With DFT (LDA), we obtain for a 3-layer stack of MoS2 in AbA CaC AbA stacking (sites lettered from the bottom, anions in capitals) (remark: not checked against measurements) an a (constrained to the monolayer lattice constant a_ML) of 3.120 Å, a potential step (top vacuum minus bottom vacuum) of 0.0 mV and a vertical electric polarisation P_2D (upwards taken as positive) of 0.000 pC/m. Calculations on a parallel bilayer of HfS2 sliding from AbC AbC to AbC BcA stacking (stacking listed bottom to top, anions in uppercase) with rev-vdW-DF2 (remark: not checked against measurements) yield an a (constrained to the monolayer lattice constant a_ML) of 3.617 Å. With optB86b-vdW, we obtain for bilayer α-In2Se3 with oppositely polarized layers (tetrahedral sides outward) sliding from AbBcA BaCcB into AbBcA CbAaC registry (compressed along the stacking direction at 2 GPa, stacking written bottom first, anions in caps) (remark: not checked against measurements; a layer's own planes slip at some shifts, so it may keep its form only by symmetry) an a (constrained to the monolayer lattice constant a_ML) of 4.047 Å, a change in the potential step ΔV = V(vacuum above) − V(vacuum below) of -97.4 mV and a switchable vertical polarization in 2D (half the absolute difference in areal dipole density between the two states) of 0.431 pC/m. Calculations on a 3-layer stack of InSe in AbbA BccB AbbA stacking (sites lettered from the bottom, anions in capitals) with DFT (LDA) (remark: not checked against measurements) yield an a (constrained to the monolayer lattice constant a_ML) of 3.951 Å, a potential step (top vacuum minus bottom vacuum) of 0.0 mV and a vertical electric polarisation P_2D (upwards taken as positive) of 0.000 pC/m. With rev-vdW-DF2, we obtain for a 0°-aligned GaSe bilayer with one layer shifting laterally from AbbA BccB to AbbA CaaC registry (stacking listed bottom to top, anions in uppercase) (remark: not checked against measurements) an a (constrained to the monolayer lattice constant a_ML) of 3.783 Å, a change in the potential step ΔV = V(vacuum above) − V(vacuum below) of 49.8 mV, a switchable vertical polarization in 2D (half the absolute difference in areal dipole density between the two states) of 0.220 pC/m, a monolayer (1L) 2D stiffness C11 of 72.4 N/m and a monolayer (1L) 2D stiffness C12 of 16.2 N/m. Calculations on a 3-layer stack of BN in Ab Bc Cb stacking (stacking listed bottom to top, anions in uppercase) with rev-vdW-DF2 (remark: not checked against measurements) yield an a (constrained to the monolayer lattice constant a_ML) of 2.509 Å, an interlayer binding energy per interface of 20.72 meV/Å^2, a potential step (top vacuum minus bottom vacuum) of 137.9 mV and a vertical electric polarisation P_2D (upwards taken as positive) of 1.221 pC/m. With rev-vdW-DF2, we obtain for a 4-layer stack of WSe2 in AbA CaC AcA CaC stacking (sites lettered from the bottom, anions in capitals) (remark: not checked against measurements) an a (constrained to the monolayer lattice constant a_ML) of 3.299 Å, an interlayer binding energy per interface of 22.86 meV/Å^2, a potential step (top vacuum minus bottom vacuum) of 53.3 mV and a vertical electric polarisation P_2D (upwards taken as positive) of 0.472 pC/m. With rev-vdW-DF2, we obtain for a stack of two antiparallel HfSe2 monolayers slipping from the AbC AcB to the AbC BaC stacking sequence (ε_biaxial = +2%, registry given bottom first, anions in caps) (remark: not checked against measurements) a cell parameter a (kept at the isolated-layer value, including the applied strain) of 3.809 Å, a change in the potential step ΔV = V(vacuum above) − V(vacuum below) of -128.6 mV, a switchable vertical polarization in 2D (half the absolute difference in areal dipole density between the two states) of 0.569 pC/m, a monolayer (1L) 2D stiffness C11 of 64.0 N/m and a monolayer (1L) 2D stiffness C12 of 9.2 N/m.